First-principles data

r²SCAN+U predicts that FrNiFeF6 (space group #74) has a hole effective mass along the a axis of 1.1 m₀, an effective mass of holes in the b direction of 17 m₀ and a hole effective mass along [001] of 37 m₀.